Computed values

r2SCAN predicts that AlGa2Ti (#139) has a N(E) within ~0.2 eV of EF of 0.382 states/eV per atom, an average Fermi velocity of 5.247 10⁵ m/s, a direction-averaged ωp of 4.581 eV, an intraband plasma energy for polarisation parallel to the basal plane of 4.668 eV, a bare c-axis plasma frequency ωp,c of 4.402 eV and a direction-averaged ρλ of 14.61 10⁻¹⁶ Ω m².